DFT results

According to HSE06, BaMgCu2Al2 (P-3m1) (remark: without LO-TO splitting) has a highest Γ-point phonon frequency of 296 cm^-1. At the LDA level, Ti4Ta4CrMo (P-1) (remark: doubtful: it includes the strain energy of another functional's geometry) shows a heat of formation of 0.01 eV atom⁻¹.